First-principles data

Q: What does r2SCAN+rVV10 give for InBiTe3 (R-3m)?
A: The ρ is 7.14 g/cm3, the energy relative to competing phases is 27 meV atom⁻¹, the cohesive energy per atom is 2.86 eV/atom and the DOS at E_F is 0.16 per eV per atom.

Task: estimate the r2SCAN result for PtPdCo6 (P4/mmm).
Answer: shear modulus μ 99 GPa and Young's modulus (Y) 258 GPa